Calculated properties

When a C atom (in a molecule with no bond to the surface; bonded to 3 H and C) of intact adsorbed MeCHO on OH-terminated amorphous SiO₂ (4.1 OH nm⁻²) (surface coverage 0.69 nm⁻²) is calculated with r²SCAN ΔSCF on r²SCAN+rVV10 geometries (remark: not checked against measurements; one small patch, and a learned potential made the glass; the surface is metastable, as it has a lower form; at best metastable, as a reacted form is lower), the core-level C 1s binding-energy shift (relative to C bonded to 3 H and C in gaseous MeCHO) is -0.15 eV, the initial-state part of the C 1s shift (relative to C bonded to 3 H and C in gaseous MeCHO) is 0.68 eV and the final-state (screening) part of the C 1s shift (relative to C bonded to 3 H and C in gaseous MeCHO) is -0.83 eV.